DFT results

We ran DFT (PBEsol) on HfGaAl2 (space group P4/mmm) and found that its basal-plane resistivity scaling figure of merit (ρ0λ) is 8.834 10⁻¹⁶ Ω m², its product of resistivity and electron mean free path along the c direction is 8.644 10⁻¹⁶ Ω m², its Hill-averaged Poisson ratio is 0.279, its longitudinal wave speed cL in a polycrystal is 4.895 km/s, its shear sound speed (polycrystalline) is 2.711 km/s and its Debye temperature from elastic constants is 353.1 K.
When IrRh3 (space group I4/mmm) is calculated with DFT (PBEsol), the basal-plane resistivity scaling figure of merit (ρ0λ) is 3.971 10⁻¹⁶ Ω m² and the product of resistivity and electron mean free path along the c direction is 4.292 10⁻¹⁶ Ω m².
When hcp Au (space group P6_3/mmc) (relaxed from hcp) is calculated with r2SCAN meta-GGA, the basal-plane resistivity scaling figure of merit (ρ0λ) is 8.219 10⁻¹⁶ Ω m² and the product of resistivity and electron mean free path along the c direction is 8.944 10⁻¹⁶ Ω m².
When LaCuGe (space group P-6m2) is calculated with r2SCAN meta-GGA, the basal-plane resistivity scaling figure of merit (ρ0λ) is 30.53 10⁻¹⁶ Ω m² and the product of resistivity and electron mean free path along the c direction is 40.69 10⁻¹⁶ Ω m².
When Ba2CuSi (space group R3m) is calculated with r2SCAN meta-GGA, the basal-plane resistivity scaling figure of merit (ρ0λ) is 25.55 10⁻¹⁶ Ω m² and the product of resistivity and electron mean free path along the c direction is 68.52 10⁻¹⁶ Ω m².
When Nb (-1% biaxial strain parallel to (001)) is calculated with DFT (PBEsol), the basal-plane resistivity scaling figure of merit (ρ0λ) is 3.774 10⁻¹⁶ Ω m², the product of resistivity and electron mean free path along the c direction is 3.844 10⁻¹⁶ Ω m², the E_strained − E_unstrained is 2.955 meV atom⁻¹ and the mean in-plane stress (negative in compression) is -2.706 GPa.
We ran DFT (PBEsol) on NbTi2InB (space group P4/mmm) and found that its basal-plane resistivity scaling figure of merit (ρ0λ) is 16.11 10⁻¹⁶ Ω m², its product of resistivity and electron mean free path along the c direction is 12.68 10⁻¹⁶ Ω m², its Hill-averaged Poisson ratio is 0.264, its longitudinal wave speed cL in a polycrystal is 6.304 km/s, its shear sound speed (polycrystalline) is 3.571 km/s and its Debye temperature from elastic constants is 468.7 K.
We ran r2SCAN meta-GGA on LaZnAl (space group P-6m2) and found that its basal-plane resistivity scaling figure of merit (ρ0λ) is 20.10 10⁻¹⁶ Ω m² and its product of resistivity and electron mean free path along the c direction is 10.28 10⁻¹⁶ Ω m².
We ran r2SCAN meta-GGA on Mg2AuNi (space group P4/mmm) and found that its basal-plane resistivity scaling figure of merit (ρ0λ) is 8.364 10⁻¹⁶ Ω m² and its product of resistivity and electron mean free path along the c direction is 8.793 10⁻¹⁶ Ω m².
When TaZn2Si (space group P4/mmm) is calculated with r2SCAN+D3(BJ)-ATM, the basal-plane resistivity scaling figure of merit (ρ0λ) is 7.430 10⁻¹⁶ Ω m² and the product of resistivity and electron mean free path along the c direction is 10.46 10⁻¹⁶ Ω m².
When SrAu2ZnSn (space group I-4m2) is calculated with DFT (PBEsol), the basal-plane resistivity scaling figure of merit (ρ0λ) is 11.23 10⁻¹⁶ Ω m², the product of resistivity and electron mean free path along the c direction is 18.35 10⁻¹⁶ Ω m², the Hill-averaged Poisson ratio is 0.396, the longitudinal wave speed cL in a polycrystal is 3.108 km/s, the shear sound speed (polycrystalline) is 1.288 km/s and the Debye temperature from elastic constants is 153.4 K.
We ran BLYP on BaZn (space group P4/mmm) (with the lattice vectors of BaMg) and found that its basal-plane resistivity scaling figure of merit (ρ0λ) is 20.02 10⁻¹⁶ Ω m² and its product of resistivity and electron mean free path along the c direction is 20.33 10⁻¹⁶ Ω m².
When Ag2Cu (space group I4/mmm) is calculated with r2SCAN meta-GGA, the basal-plane resistivity scaling figure of merit (ρ0λ) is 8.175 10⁻¹⁶ Ω m² and the product of resistivity and electron mean free path along the c direction is 8.650 10⁻¹⁶ Ω m².
We ran SOGGA on IrPt3 (space group I4/mmm) and found that its basal-plane resistivity scaling figure of merit (ρ0λ) is 4.177 10⁻¹⁶ Ω m² and its product of resistivity and electron mean free path along the c direction is 5.302 10⁻¹⁶ Ω m².
When SrMgAuAg (space group R3m) is calculated with r2SCAN meta-GGA, the basal-plane resistivity scaling figure of merit (ρ0λ) is 11.09 10⁻¹⁶ Ω m² and the product of resistivity and electron mean free path along the c direction is 23.43 10⁻¹⁶ Ω m².
When rocksalt HfN (space group Fm-3m) (+2% biaxial strain parallel to (111)) is calculated with r2SCAN meta-GGA, the basal-plane resistivity scaling figure of merit (ρ0λ) is 6.832 10⁻¹⁶ Ω m², the product of resistivity and electron mean free path along the c direction is 7.007 10⁻¹⁶ Ω m², the E_strained − E_unstrained is 13.81 meV atom⁻¹ and the mean in-plane stress (negative in compression) is 9.353 GPa.
We ran DFT (PBEsol) on Y3Ru2Zn (space group P4/mmm) and found that its basal-plane resistivity scaling figure of merit (ρ0λ) is 9.879 10⁻¹⁶ Ω m², its product of resistivity and electron mean free path along the c direction is 15.85 10⁻¹⁶ Ω m², its Hill-averaged Poisson ratio is 0.310, its longitudinal wave speed cL in a polycrystal is 4.497 km/s, its shear sound speed (polycrystalline) is 2.360 km/s and its Debye temperature from elastic constants is 289.6 K.
When BaNiGa2 (space group R-3m) (with the lattice vectors of BaIrGa2) is calculated with DFT (PBEsol), the basal-plane resistivity scaling figure of merit (ρ0λ) is 10.63 10⁻¹⁶ Ω m² and the product of resistivity and electron mean free path along the c direction is 21.00 10⁻¹⁶ Ω m².
When CaNb2Ru3 (space group P4/mmm) is calculated with DFT (PBEsol), the basal-plane resistivity scaling figure of merit (ρ0λ) is 30.57 10⁻¹⁶ Ω m², the product of resistivity and electron mean free path along the c direction is 33.92 10⁻¹⁶ Ω m², the Hill-averaged Poisson ratio is 0.286, the longitudinal wave speed cL in a polycrystal is 5.290 km/s, the shear sound speed (polycrystalline) is 2.896 km/s and the Debye temperature from elastic constants is 375.2 K.
When RuCu2 (space group P-3m1) is calculated with DFT (PBEsol), the basal-plane resistivity scaling figure of merit (ρ0λ) is 5.330 10⁻¹⁶ Ω m² and the product of resistivity and electron mean free path along the c direction is 8.255 10⁻¹⁶ Ω m².
We ran DFT (PBEsol) on Sc2HfIn3 (space group P4/mmm) and found that its basal-plane resistivity scaling figure of merit (ρ0λ) is 12.22 10⁻¹⁶ Ω m², its product of resistivity and electron mean free path along the c direction is 23.86 10⁻¹⁶ Ω m², its Hill-averaged Poisson ratio is 0.264, its longitudinal wave speed cL in a polycrystal is 4.295 km/s, its shear sound speed (polycrystalline) is 2.432 km/s and its Debye temperature from elastic constants is 290.8 K.
We ran DFT (PBEsol) on W2RhAl (space group I4/mmm) (with the lattice vectors of W2RhCo) and found that its basal-plane resistivity scaling figure of merit (ρ0λ) is 7.399 10⁻¹⁶ Ω m² and its product of resistivity and electron mean free path along the c direction is 15.82 10⁻¹⁶ Ω m².
We ran DFT (PBEsol) on PdAu2Zn (space group I-4m2) (with the lattice vectors of NiAu2Zn) and found that its basal-plane resistivity scaling figure of merit (ρ0λ) is 13.65 10⁻¹⁶ Ω m² and its product of resistivity and electron mean free path along the c direction is 6.873 10⁻¹⁶ Ω m².
We ran DFT (PBEsol) on NiZnGe (space group P4/nmm) and found that its basal-plane resistivity scaling figure of merit (ρ0λ) is 8.350 10⁻¹⁶ Ω m², its product of resistivity and electron mean free path along the c direction is 9.262 10⁻¹⁶ Ω m², its Hill-averaged Poisson ratio is 0.345, its longitudinal wave speed cL in a polycrystal is 4.737 km/s, its shear sound speed (polycrystalline) is 2.303 km/s and its Debye temperature from elastic constants is 320.7 K.